DFT results

At the PBE level, Li3Te (space group Fm-3m, no. 225) shows an E_f of -0.54 eV/atom.

At the PBE level, MoSi2-type Hf2Cu shows an E_f of -0.16 eV/atom.

According to PBE, Cs2NbVN4 (space group F-43m, no. 216) has an E_f of -0.78 eV/atom.

According to r²SCAN, CaNi2Ga3 (space group Cmcm, no. 63) has an E_f of -0.51 eV/atom.